Calculated properties

crystal, system, theory, remark, areal density of contacts from the film's Zr to the electrode's Ta [per nm²], shortest length of contacts from the film's Zr to the electrode's Ta [Å], mean length of contacts from the film's Zr to the electrode's Ta [Å]
ferroelectric o-phase (Pca21) ZrO2 (001) layer between two grounded C-terminated TaC (111) contacts, "8 cation planes thick, rock-salt TaC strained to fit the film, abrupt single-domain model, polarization counted from cubic fluorite, at the interface that the polarization points toward", r²SCAN+rVV10, not checked against measurements; an electrode reconstructed; the film reconstructed here, 20.0, 2.97, 3.69